{"compound": "Zr3TiO8", "space_group": "I-42m", "method": "LDA", "remark": "doubtful: it includes the strain energy of another functional's geometry", "ΔE_mix vs. P42/nmc ZrO2 and P42/nmc TiO2 [meV atom⁻¹]": -18.86}
{"compound": "ZrTi3O8", "space_group": "I-42m", "method": "PBEsol", "remark": "doubtful: the cell and its end members may not have kept one structure", "ΔE_mix vs. P42/nmc ZrO2 and P42/nmc TiO2 [meV atom⁻¹]": -4.947}